Computed values

W3Mo [Cmmm, orthorhombic], in the W3Cr lattice | DFT-HSE06 | min. optical phonon freq. at Γ (imag. as negative): 112.7 cm^-1
MgTa2O6 [Imm2] | DFT-PBEsol | min. optical phonon freq. at Γ (imag. as negative): 91.85 cm^-1
Y2LaGaN [P4/mmm, tetragonal] | DFT-PBEsol | min. optical phonon freq. at Γ (imag. as negative): 65.28 cm^-1
anti-NiAs-type NbN, (11-20) plane strained biaxially by +1%, remaining dimensions unchanged | DFT-HSE06 | min. optical phonon freq. at Γ (imag. as negative): 171.1 cm^-1
Zr4PdHg [P4/mmm, tetragonal] | DFT-HSE06 | min. optical phonon freq. at Γ (imag. as negative): 71.05 cm^-1
Nb4TaC2N3 [P-6m2, hexagonal] | DFT-PBEsol | min. optical phonon freq. at Γ (imag. as negative): 86.99 cm^-1 | ab-plane electron-phonon resistivity at 300 K: 19.83 μΩ·cm | c-axis electron-phonon resistivity at 300 K: 176.0 μΩ·cm | λ_ep: 0.358 | electron MFP at 300 K: 5.593 nm
Bi2Te5 [C2/m, monoclinic] | GFN1-xTB (tight binding) | min. optical phonon freq. at Γ (imag. as negative): 25.88 cm^-1
Ag2CuPSe4 [I-4, tetragonal] | PET-MAD-S 1.6 (machine-learned potential) | min. optical phonon freq. at Γ (imag. as negative): 14.76 cm^-1
Cs2Al2N2S [C2/m, monoclinic] | DFT-r2SCAN | min. optical phonon freq. at Γ (imag. as negative): 49.48 cm^-1 | relative permittivity ε_r (electronic contribution, averaged over directions): 4.498 | orientationally averaged refractive index in the long-wavelength limit: 2.121
Nb3IrNi2 [P4/mmm, tetragonal] | DFT-r2SCAN | min. optical phonon freq. at Γ (imag. as negative): 79.63 cm^-1
BCl [P4_2/nmc, tetragonal], at 1 gigapascals | r2SCAN+D3(BJ) | min. optical phonon freq. at Γ (imag. as negative): 31.58 cm^-1
Ca2SnTe3 [P-3m1, trigonal] | MACE-MPA-0 (machine-learned potential) | min. optical phonon freq. at Γ (imag. as negative): 43.32 cm^-1